Calculated properties

Within HSEsol+SOC, NaScCuAgCl$_{6}$ (space group R3) is found to have a bulk elastic modulus of 32 GPa. Sc$_{2}$NiZnSi$_{2}$ (space group Pmm2) was studied in PET-OMat-S (machine-learned potential), where its bulk elastic modulus equals 105 GPa.